Computed values

In3GaP4 (P-43m), H at an interstitial site (H_i)
functional: r2SCAN with HSE06 band edges
(+/-) thermodynamic transition level above the valence band edge: 1.26 eV
(+/-) thermodynamic transition level below the conduction band edge: 0.31 eV

Hf3ZrO8 (P-1), O self-interstitial (O_i)
functional: HSE06 hybrid DFT
(2+/+) thermodynamic transition level above the valence band edge: 0.82 eV
(2+/+) thermodynamic transition level below the conduction band edge: 4.69 eV
(+/0) thermodynamic transition level above the valence band edge: 0.85 eV
(+/0) thermodynamic transition level below the conduction band edge: 4.66 eV
(0/2-) thermodynamic transition level above the valence band edge: 2.43 eV
(0/2-) thermodynamic transition level below the conduction band edge: 3.08 eV